DFT results

formula; space group; theory; remark; maximum local magnetic moment [μ_B]; μ0M [T]; lowest energy among non-FM spin configurations, referenced to FM [meV per magnetic atom]
Ga31MoSb24As8; Cm; r²SCAN+rVV10; the magnetic order is undecided; 1.79; 0.00; -1